When the band of the rock of CH3 bonded to Si (the lower in wavenumber of 2 such; one mode per cell) at the reacting site after the step O-H* + SiMe3(NEt2) → O-SiMe2(NEt2)* + CH4 on α-cristobalite SiO2(101) with 4.9 single silanols per nm² (1.6 nm² cell) is calculated with PBEsol (remark: not checked against measurements; the product may have lower forms), the infrared intensity (per cell, field normal to the surface) is 1.3 km/mol.